Simulation summary

When a vacancy of B in h-BN (P63/mmc) (at the measured lattice, charge -1, spin 1, about D3h symmetry, nucleus: B with 3 N at 1.44 to 1.45 Å, 3.3 Å from the atom with the most spin, mean of 6 alike) is calculated with HSE (remark: in a test radical the isotropic part was over 25% off the all-electron value), the boron-11 hyperfine tensor eigenvalue closest to zero is -0.31 MHz, the intermediate-magnitude principal value of the ¹¹B hyperfine tensor is -0.36 MHz, the largest-magnitude principal value of A(¹¹B) is 0.74 MHz and the core-polarization contribution to the ¹¹B isotropic hyperfine coupling constant is -0.01 MHz.